First-principles data

With r2SCAN meta-GGA, we obtain for the (11-20) rhombohedral Zr3NbN4 surface (R-3m) (6.4 Å film) a surface energy γ of 2.69 J m⁻².
Calculations on the (100) tetragonal Be2Zn3SSe4 surface (I-4m2) (7.6 Å film) with SevenNet-l3i5 (machine-learned potential) yield a surface energy γ of 0.34 J m⁻².
Calculations on the (100) tetragonal ScRh2Si surface (I4/mmm) (4.1 Å film) with r2SCAN meta-GGA yield a surface energy γ of 1.48 J m⁻².
Calculations on the (100) tetragonal Zr2Ni2Ag surface (P4/mbm) (10.5 Å film) with EAM (force field) yield a surface energy γ of 1.85 J m⁻².
With DFT (PBEsol), we obtain for the (11-20) surface of Ga3BN2P2 (P3m1) (6.7 Å film) a surface energy γ of 0.56 J m⁻².
With r2SCAN+rVV10, we obtain for the (100) monoclinic Ta2RuSi2 surface (C2/m) (8.6 Å film) a surface energy γ of 2.68 J m⁻².
With PET-MAD-S 1.6 (machine-learned potential), we obtain for the (100) surface of BaAgSeF (P4/nmm) (8.6 Å film) a surface energy γ of 0.65 J m⁻².
With r2SCAN+D3(BJ)-ATM, we obtain for the (110) surface of VAgAl2 (P4/mmm) (5.8 Å film) (remark: doubtful) a surface energy γ of 1.69 J m⁻².
With r2SCAN meta-GGA, we obtain for the (101) tetragonal ScTiAg4 surface (P4/mmm) (12.8 Å film) a surface energy γ of 1.61 J m⁻².
Calculations on the (100) orthorhombic Ca2MgNi2 surface (Immm) (10.3 Å film) with WC yield a surface energy γ of 1.22 J m⁻².
Calculations on the (10-10) hexagonal Ta2IrAl3 surface (P6_3/mmc) (13.3 Å film) with r2SCAN+D3(BJ)-ATM+SOC (remark: doubtful: it includes the strain energy of another functional's geometry) yield a surface energy γ of 2.28 J m⁻².
With vdW-DF2, we obtain for the (110) orthorhombic Ti3GeC surface (Cmcm) (12.1 Å film) (remark: doubtful: it includes the strain energy of another functional's geometry) a surface energy γ of 2.02 J m⁻².
With MS0, we obtain for the (10-10) hexagonal ScPd2Sn surface (P6_3/mmc) (11.6 Å film) (remark: doubtful: it includes the strain energy of another functional's geometry) a surface energy γ of 1.71 J m⁻².
Calculations on the (100) orthorhombic ordered Hg0.5Zn0.5Te surface (Pna2_1) (11.5 Å film) with DFT (PBEsol) yield a surface energy γ of 0.21 J m⁻².
Calculations on the (100) tetragonal W6Mo surface (I4/mmm) (6.3 Å film) with DFT (PBEsol) yield a surface energy γ of 4.22 J m⁻².
Calculations on the (10-10) hexagonal VCu2 surface (P6/mmm) (10.7 Å film) with optB86b-vdW (remark: doubtful: it includes the strain energy of another functional's geometry) yield a surface energy γ of 2.58 J m⁻².